Simulation summary

r2SCAN+U run on Lu2V2O7 (space group P1, #1) finished: electron band mass = 7.70 m_0
r2SCAN meta-GGA run on B2 HfPt (space group Pm-3m) finished: per-atom electron population of the occupied Hf(5d) states = 2.9, normalized first moment of the occupied Hf 5d projected density of states about EF = -3.39 eV, per-atom electron population of the occupied Pt(5d) states = 8.9, normalized first moment of the occupied Pt 5d projected density of states about EF = -4.20 eV
r2SCAN meta-GGA run on Ti2VSe4 (space group C2/m, #12) finished: ΔE to next VB (same spin) = 0.01 eV
r2SCAN meta-GGA run on TaNi9Ge2 (space group P4/mmm, #123) finished: average net Bader charge per Ta atom = 1.37 e, average net Bader charge per Ni atom = -0.19 e, average net Bader charge per Ge atom = 0.17 e
r2SCAN meta-GGA run on LaHfCo6B4 (space group Pmmm, #47) finished: logarithmic derivative of the magnetic moment with respect to volume = 2.92, bulk modulus = 216 GPa
r2SCAN+rVV10 run on K2NpSnSe4 (space group P2/m, #10) finished: zz component of the Sn electric-field-gradient tensor in its principal axis system = 1.94 ×10²¹ V/m², asymmetry parameter of the electric field gradient at Sn = 0.03
r2SCAN+U run on CoSn3(PO4)4 (space group Pm) finished: calculated band gap = 1.33 eV
r2SCAN meta-GGA run on Rb4CdSi2O7 (space group P-1, #2) finished: calculated band gap = 2.90 eV
r2SCAN meta-GGA run on Sc2TaCo9 (space group R-3m) finished: worst-axis resistivity scaling figure of merit ρ0 × λ = 13.7 ×10⁻¹⁶ Ω m², current spin polarisation P = 44 %
r2SCAN+U+rVV10 run on Mn(SO4)(OH)·2H2O (space group P21/c, #14) finished: stiffness matrix element C44 = 25.9 GPa, stiffness matrix element C55 = 23.9 GPa, stiffness matrix element C66 = 41.0 GPa, stiffness matrix element C15 = 12.0 GPa, stiffness matrix element C25 = 4.1 GPa, stiffness matrix element C35 = 7.0 GPa
r2SCAN meta-GGA run on Ti2V2In (space group I4/mmm, #139) finished: average net Bader charge per Ti atom = 0.74 e, average net Bader charge per V atom = -0.23 e, average net Bader charge per In atom = -1.01 e
r2SCAN meta-GGA run on Cr2Ir3Zn (space group P4/mmm) finished: CIE 1976 lightness = 83, CIE a* = 1, b* (CIELAB color) = 3, CIELAB chroma C* = 3